{"formula": "Cs2TiS3", "sg": "#63", "case": "gap: HSE06, wavelength: 589, thickness: 500", "xc": "r2SCAN+rVV10 with independent particles and HSE06's gap, where absorption reaches 1 per μm", "absorption onset (α = 1 μm⁻¹) [eV]": 2.23}
{"formula": "NbGaAl2", "sg": "#139", "xc": "DFT-r2SCAN", "calculated density [g/cc]": 5.70, "energy above the lowest-energy combination of other phases [meV/atom]": -12, "cohesive energy (E_coh) [eV atom⁻¹]": 4.58, "Fermi-level density of states [per eV per atom]": 0.09}
{"formula": "RbNi2Se2", "sg": "#139", "xc": "DFT-r2SCAN", "total magnetic moment per atom [Bohr magnetons per atom]": 0.48}
{"formula": "RbPbBr3", "sg": "#148", "xc": "DFT-HSE06", "calculated minimum direct energy gap [eV]": 4.40}